TaNi4Al3 (R-3m) by r²SCAN, quasi-harmonic to first order -> r²SCAN orientation-averaged coefficient of linear thermal expansion at 300 K 10.58 ppm/K, r2SCAN average linear TEC in the range 300–1000 K 11.3 ppm/K, Grüneisen γ (300 K, r²SCAN) 1.90, r2SCAN thermal pressure coefficient at 300 K 5.83 MPa/K
Ti6InBi (Pm-3) by r²SCAN -> maximum magnetic moment on an individual atom 0.81 Bohr magnetons, saturation magnetisation μ_0M_s 0.54 T, magnitude of the spin polarisation P at the Fermi energy 7 %, FM stabilisation energy against the most favourable competing order 14 meV per magnetic atom
arsenopyrite-type RhSb2 by r²SCAN -> ΔHf -0.50 eV per atom
ordered Sr0.2Ca0.8O (No. 12) by r²SCAN -> r2SCAN-BTE phonon thermal conductivity at 600 K, maximised over all directions 4.58 W m-1 K-1
In2BiAs (No. 122) by r²SCAN, intrinsic part, bands filled at 300 K -> collinear spin Hall conductivity from r2SCAN with spins parallel to the spin current 40 ħ/e S/cm, spin Hall conductivity σSH from the r2SCAN meta-GGA 32 ħ/e S/cm
Na3Sr3GaP4 (No. 186) by r²SCAN+rVV10 -> magnetization M 0.00 μB per atom
PbTi2O6 (No. 60), temperature: 300 by r²SCAN -> c-axis lattice thermal conductivity at 300 K from the Boltzmann transport equation with r2SCAN 4.54 W m-1 K-1
TaMo3 (Fm-3m) by r²SCAN -> magnetization M 0.00 μB per atom